First-principles data

crystal & system & theory & Al(OH) kinetic energy perpendicular to the surface at 6.57 fs [eV] & Al(OH) kinetic energy perpendicular to the surface at 13.5 fs [eV] & Al(OH) kinetic energy perpendicular to the surface at 21.32 fs [eV] & Al(OH) kinetic energy perpendicular to the surface at 31.78 fs [eV] & Al(OH) kinetic energy perpendicular to the surface at 43.78 fs [eV] & Al(OH) kinetic energy perpendicular to the surface at 58.78 fs [eV] \\
\hline
AlN(101̄0) with every top-layer Al capped by one OH group and every top-layer N capped by one H & recoil ejection of Al(OH) from the surface, 15.55 eV center-of-mass recoil of Al(OH) along the outward normal, with its Al atom 2.16 Å below the highest atom and 3 Al-N bonds to the substrate, cell area 0.93 nm², T = 0 K, one trajectory & r2SCAN molecular dynamics & 13.90 & 10.70 & 7.55 & 4.64 & 2.88 & 1.70 \\